First-principles data

- hexagonal Zr<sub>3</sub>Ir<sub>2</sub>Zn<sub>3</sub> in P-62m, hexagonal: r²SCAN total DOS at the Fermi energy calculated with SOC 0.58 per eV per atom, E<sub>coh</sub> (SOC) 4.83 eV/atom